DFT results

Within LC-ωPBE-D3(BJ)/SMD//B3LYP-D4, the aqueous cleavage of the Si-O bond of Si(OH)2-O in the ring Si(OH)2O(SiH2O)4 (a cluster model of SiO2) by acid hydrolysis with H3O⁺ (3 further explicit waters, etchant at 1 mol/L, associative path) (remark: this method missed its lab check; probably too high, as the hydronium must stay beside the bond) is found to have a Gibbs energy of the reactant complex relative to the separated reactants (25 °C) of 27.6 kJ/mol, a Gibbs energy of the first transition state relative to the separated reactants (Si-O forms, 25 °C) of 77.5 kJ/mol, a Gibbs energy of the first intermediate relative to the separated reactants (adduct, 25 °C) of 76.8 kJ/mol, a Gibbs energy of the second transition state relative to the separated reactants (H transfer, 25 °C) of 84.2 kJ/mol, a Gibbs energy of the second intermediate relative to the separated reactants (adduct, 25 °C) of 83.7 kJ/mol and a Gibbs energy of the third transition state relative to the separated reactants (Si-O breaks and 2 H transfers, 25 °C) of 83.4 kJ/mol.

A Cl atom (bonded to 3 W of the surface; one of 2 alike) of reacted MoOCl4 (split into Cl2Mo (on W), O (on W) and 2 × Cl (on W)) on bare W(110) (coverage 0.88 per nm²) was studied in r²SCAN ΔSCF on r²SCAN+rVV10 geometries (remark: not checked against measurements; other products may be lower), where its core-level Cl 2p3/2 binding-energy shift (relative to Cl bonded to Mo in gaseous MoOCl4, after adding the adsorbate-free surface's work function) equals -1.43 eV, its initial-state part of the Cl 2p3/2 shift (relative to Cl bonded to Mo in gaseous MoOCl4, after adding the adsorbate-free surface's work function) equals 0.96 eV and its final-state (screening) part of the Cl 2p3/2 shift (relative to Cl bonded to Mo in gaseous MoOCl4, after adding the adsorbate-free surface's work function) equals -2.39 eV.

Within r2SCAN, an O vacancy with added 2 H near the interface of HfO2 on Si(001) (0.3 Å into the amorphous HfO2 from interface 1, the upper (001) face of Si against HfO2) (remark: one site in one model; a lower structure may be missing; the passivant doesn't stay bonded at the defect; its depth differs with its charge; not checked against measurements) is found to have a binding energy (positive if bound) relative to 2 free H atoms (charge +2 before and after) of 6.57 eV.

Within PBE0-D3(BJ)//ωB97X-D3(BJ), gaseous Sb(SiMe3) (name: (trimethylsilyl)antimony) (remark: the singlet is spin-contaminated, so the true gap is probably about twice this) is found to have an electronic energy of the singlet relative to the triplet of 0.29 eV.

regular Ge–Ge bond near the Ge(001)/GeO₂ interface (1.1 Å into the Ge from interface 1, total charge 0, reaction: Ge-Ge + H2 → Ge-H + H-Ge) was studied in r²SCAN+rVV10 + transition-state theory with a kT/h prefactor (remark: one path at one site in one model; the reactants have a lower arrangement; not checked against measurements), where its log10 of the zero-point-corrected forward rate per second (at 125 °C) equals -12.6 and its log10 of the zero-point-corrected forward rate per second (at 400 °C) equals -2.0.

Within ωB97M-V//PBE0-D3(BJ), the gas-phase reaction GeBr4 → GeBr3 + Br is found to have a bond dissociation enthalpy at 298 K of 285.8 kJ/mol, a Gibbs energy of reaction at 298 K and 1 bar of 240 kJ/mol, a Gibbs energy of reaction at 500 K and 1 bar of 208 kJ/mol and a Gibbs energy of reaction at 700 K and 1 bar of 176 kJ/mol.

the transition state for diffusion of H into the ferromagnetic Ni(111) surface (2.1 H atoms/nm², between its most stable site up to 2.15 Å deep and that 2.15 to 4.3 Å deep) was studied in rev-vdW-DF2, where its height of H above the clean surface's top atoms equals -1.91 Å, its distance from H to the nearest Ni equals 1.54 Å, its Bader charge of H equals -0.18 e and its change in the slab's magnetic moment equals -0.8 μB.

Within r²SCAN ΔSCF on r²SCAN+rVV10 geometries, a Si atom (in I3Si; bonded to 3 I, and to Ru of the surface) of reacted SiI4 (split into I3Si (on Ru) and I (on Ru)) on H/Ru(0001) (1 ML, fcc hollow) (coverage 0.99 per nm²) (remark: not checked against measurements; other products may be lower) is found to have a core-level Si 2p3/2 binding-energy shift (relative to Si bonded to 4 I in gaseous SiI4, after adding the adsorbate-free surface's work function) of -2.94 eV, an initial-state part of the Si 2p3/2 shift (relative to Si bonded to 4 I in gaseous SiI4, after adding the adsorbate-free surface's work function) of -0.77 eV and a final-state (screening) part of the Si 2p3/2 shift (relative to Si bonded to 4 I in gaseous SiI4, after adding the adsorbate-free surface's work function) of -2.17 eV.